Simulation summary

clean (0001) surface of cobalt, Cl atom (in ClMoO2; bonded to Mo, and to Co of the surface) of reacted MoO2Cl2 (split into ClMoO2 (on Co) and Cl (on Co)), adsorbed at a surface density of 1.19 × 10¹⁴ per cm² by PBEsol ΔSCF on r2SCAN+rVV10 geometries (remark: its lab check passed, but had no case like this; other products may be lower) → Cl 2p3/2 core-level binding energy (CLBE, Fermi-level reference, aligned to one measured peak) 198.84 eV
amorphous In-Ga oxide (In:Ga = 1:1), O atom (bonded to 1 In and 2 Ga; 2.55 Å from the defect) at interstitial H (charge -1; as H on metal; nearest metals Ga at 1.7 Å, In at 2.0 Å, Ga at 2.7 Å, In at 3.3 Å and In at 3.3 Å) by LAK on r2SCAN geometries (remark: such values missed their lab check; a learned potential made the glass; usually not the lowest form at this charge) → ¹⁷O quadrupolar coupling constant C_Q 6.14 MHz
reaction RhCp(CO)2(g) + 5/2 N2O(g) → Rh(s) + 3/4 CpH(g) + CO2(g) + 9/4 CO(g) + 5/2 N2(g) + 1/4 H2O(g) by rev-vdW-DF2 (remark: this method missed its lab check, putting depositions too far uphill) → electronic energy change of the reaction, ΔE -4.24 eV, free energy change of the reaction at 200 °C, 1 bar of each gas -6.73 eV, free energy change of the reaction at 300 °C, 1 bar of each gas -7.20 eV, free energy change of the reaction at 400 °C, 1 bar of each gas -7.67 eV
β-Si₃N₄(0001) surface with 6.0 NH₂ and 6.0 NH groups per nm², N atom (in H7HfIN3Si; bonded to 2 H and Hf; accepting an H bond from N; one of 2 alike) of the adsorbed product of the step Hf-N-H* + SiH2I2 → Hf-N-SiH2I* + HI (earlier: HfCl4 binds at N-H and loses Cl as HCl, then NH3 replaces the grafted group's Cl with NH2, releasing HCl (three times)), adsorbed at a surface density of 0.67 × 10¹⁴ per cm² by r2SCAN+rVV10 (remark: the product may have lower forms) → internuclear distance of the nitrogen-hydrogen bond 1.01 Å, internuclear distance of the nitrogen-hafnium bond 2.13 Å, H···acceptor distance of the hydrogen bond accepted from N 2.14 Å, vertical position with respect to the top non-H surface atom prior to adsorption 2.2 Å
Be_Al substitutional defect at the 180° DW on (21-30) in wz-AlN, IDB* with kinks 2.5 u.c. apart, migration step = shift of the existing kinks, q = -1, A_wall = 82 Å² per defect by PBEsol on r2SCAN+rVV10 geometries (remark: not checked against measurements; uncorrected for its images' field, which can attract the wall) → easier-direction activation barrier for a domain-wall step across the defect 0.848 eV, barrier to the wall stepping through the defect in the less favorable direction 0.848 eV, largest overall uphill energy for the domain wall to get past the defect, easier of the two directions 1.080 eV, highest overall energy barrier for domain-wall motion past the defect in the harder direction 1.098 eV
rearranged, initially bare m-HfO₂(001) slab with O replaced at an areal density of 11.4 nm⁻² by 2 F per O, reaction O(surface) + F2(g) → 2 F(surface) + 1/2 O2(g), cell area 1.05 nm² by HSE06//r2SCAN+rVV10 (remark: not checked against measurements; a rebuilt layer, which a real surface needn't reach) → mean reaction energy between zero coverage and this coverage -4.89 eV
amorphous InGaZnO₄ generated with a cooling rate of 3 K/ps, In atom (bonded to 6 O; 3.19 Å from the defect) at interstitial H (charge -1; as H on metal; nearest metals Ga at 1.6 Å, Zn at 1.8 Å, Zn at 2.5 Å, Ga at 2.6 Å and Zn at 2.7 Å) by r2SCAN meta-GGA (remark: such values missed their lab check, which had only other elements; a learned potential made the glass; usually not the lowest form at this charge) → ¹¹⁵In quadrupolar coupling constant C_Q 299 MHz, EFG asymmetry parameter η 0.62
Q³ α-cristobalite SiO₂(101) surface (4.9 SiOH nm⁻²), band of the bend of CH bonded to two C (mixed with the motion of the slab's own bonds; the 7th highest in wavenumber of 7 such; one mode per cell) at the reacting site after the step O-H* + SiPh(OMe)3 → O-SiPh(OMe)2* + MeOH, simulation cell of 1.6 nm² by DFT (PBEsol) (remark: not checked against measurements; the product may have lower forms; less sure, as it couples to atoms that were held) → infrared intensity I⊥ (per cell, field perpendicular to the surface plane) 2.1 km/mol
gaseous Rh(cyclo[CH2CH2CHCHCH2CHCHCH])Cp by ωB97M-V//ωB97X-D3(BJ) → GS spin multiplicity 2
Ta (Im-3m), in biaxial tension in (110), equal strains in the plane, free along its normal by RPBE (remark: not checked against measurements; in r2SCAN an instability sets in before the peak) → ideal biaxial strength (first maximum of the true stress) 14.9 GPa, biaxial engineering strain ε_peak corresponding to the peak stress 12 %
step Sc(CH₃C(O)CHC(CH₂)O)* → Sc* + CH₃C(O)CHC(CH₂)O* on the Al/Sc-terminated Al₃Sc(111) surface by RPBE//rev-vdW-DF2 (remark: this method puts whole depositions too far uphill) → reaction energy E_rxn, non-interacting separate adsorbates 1.59 eV
gaseous PH(NH2), name: amidohydridophosphorus by ωB97X-D3(BJ) (remark: a structure keeps a stray imaginary mode) → ZPE correction 0.904 eV, ω_max (harmonic) 3745 cm-1